r²SCAN+rVV10 predicts that O'-form phosphoric anhydride (temp. 300 K) has a lattice thermal conductivity (a) of 4.1 W/(m K), a lattice thermal conductivity (b) of 14 W/(m K) and a lattice thermal conductivity (c) of 5.5 W/(m K).
r²SCAN+U predicts that monoclinic ferric orthophosphate (temp. 300 K) has a median free path (heat carriers) of 30 nm, a median speed (heat carriers) of 3.0 km/s and a median lifetime (heat carriers) of 8.5 ps.
DFT (r2SCAN) gives BaScS2F (space group P4/mmm, No. 123) a rms displacement along one axis at 0 K (Ba) of 0.042 Å, a rms displacement along one axis at 0 K (Sc) of 0.044 Å, a rms displacement along one axis at 0 K (S) of 0.054 Å and a rms displacement along one axis at 0 K (F) of 0.070 Å.
HSE06 + SOC gives electrons in Ca2SnO4 (space group Pbam) a Seebeck coefficient at 900 K (doping 1e+18 per cm³) of -515 μV/K, a Seebeck coefficient at 900 K (doping 1e+19 per cm³) of -319 μV/K and a Seebeck coefficient at 900 K (doping 1e+20 per cm³) of -142 μV/K.